cubic Sc<sub>2</sub>V<sub>2</sub>O<sub>7</sub> (scandium vanadium oxide) (Fd-3m, cubic) by r2SCAN+U → formation energy -3.09 eV/atom